With DFT (r2SCAN), we obtain for orthorhombic Mg-Ag compound Mg6Ag5 (space group Immm) an interband ε2 (0.5 eV) of 135, an interband ε2 (0.75 eV) of 48, an interband ε2 (1 eV) of 23, an interband ε2 (1.25 eV) of 13, an interband ε2 (1.5 eV) of 9.8 and an interband ε2 (2 eV) of 11.

With DFT (r2SCAN), we obtain for orthorhombic yttrium ruthenium aluminum carbide YRu2AlC (space group Cmcm) a states at the Fermi level per eV per atom of its element (Y 4d) of 0.66, a states at the Fermi level per eV per atom of its element (Ru 4d) of 1.22, a states at the Fermi level per eV per atom of its element (Al 3p) of 0.41 and a states at the Fermi level per eV per atom of its element (C 2p) of 0.25.

Calculations on C24H22Na2O12P4 (space group P-1) with r²SCAN+rVV10 yield an electrons per atom (filled shells, H 1s) of 0.6, a band centre from the valence band top (filled shells, H 1s) of -6.06 eV, an electrons per atom (filled shells, C 2p) of 2.9, a band centre from the valence band top (filled shells, C 2p) of -4.44 eV, an electrons per atom (filled shells, P 3p) of 1.3 and a band centre from the valence band top (filled shells, P 3p) of -6.02 eV.

Calculations on tetragonal magnesium zinc vanadium oxide Mg6ZnVO8 (space group P4/mmm) with r²SCAN+U shifted to the HSE06 gap yield a computed onset above band gap of 2.61 eV, an onset of direct absorption at 10 per μm of 5.24 eV, a direct absorption at 589 nm of 0.00 per μm and an efficiency of an ideal solar cell 0.5 μm thick by direct absorption of 1.3 %.